{"formula": "carbon dioxide", "sg": "C2/c", "xc": "r2SCAN+D3(BJ)", "electron band mass [m₀]": 0.70}
{"formula": "Lu3CuSiSe7", "sg": "P63", "case": "on the lattice of La3CuSiSe7", "xc": "PBE0", "calculated direct band gap [eV]": 3.543}
{"formula": "W3GaC2", "sg": "P6_3/mmc", "xc": "GAM", "calculated band-gap energy [eV]": 0.00}
{"formula": "Zr2TiMoN4", "sg": "P2/m", "case": "+1.5% biaxial strain in the (100) plane", "xc": "r²SCAN", "a-axis lattice constant [Å]": 5.292, "length of lattice vector b [Å]": 3.208, "unit cell dimension c [Å]": 5.589, "mass density [g/cc]": 7.138, "average nearest-neighbor distance [Å]": 2.201, "shortest Ti–neighbor distance in the first coordination shell [Å]": 2.167}